| Compound | System | Method | Remark | Result |
|---|---|---|---|---|
| fourth transition state in the aqueous cleavage of the Si-N bond of SiF3-NHSi(OH)3 (a cluster model of silicon nitride) by HF2⁻ | 3 further explicit waters, etchant at 1 mol/L, associative path; at this point: Si-N breaks and H transfer | B3LYP-D4/C-PCM | - | Si-N distance (bond to the leaving group) 3.048 Å; magnitude of the imaginary frequency 65 cm-1 |
| the second transition state in the aqueous cleavage of the Si-N bond of Si(NH2)2(OH)-NHSiH3 (a cluster model of silicon nitride) by HF with acetic acid | 3 further explicit waters, etchant at 1 mol/L, its parts already together, associative path; at this point: H transfer | B3LYP-D4/C-PCM | - | Si-N distance (bond to the leaving group) 1.725 Å; magnitude of the imaginary frequency 400 cm-1 |
| gas-phase reaction Hf(CH3O)3Cp + cyclo[NHSiH2NHSiH2] → Hf(NHSiH2NHSiH2(cyclo[CHCHCHCHCH]))(CH3O)3 | second reactant: a molecular model of a silazane ring of two Si; surface modeled: silicon nitride | ωB97X-D3(BJ) | a structure keeps a stray imaginary mode | Si-N distance (reacting bond in the second reactant) 1.73 Å; Si-N Mayer bond order (reacting bond in the second reactant) 1.05; Hirshfeld charge on the Si at the reaction site in the second reactant 0.42 e |
| fifth transition state in the aqueous cleavage of the Si-N bond of SiF3-NHSiH3 (a cluster model of silicon nitride) by water (helped by ethylenediamine) | 3 further explicit waters, etchant at 1 mol/L, associative path; at this point: Si-N breaks | B3LYP-D4/C-PCM | - | Si-N distance (bond to the leaving group) 2.355 Å; magnitude of the imaginary frequency 146 cm-1 |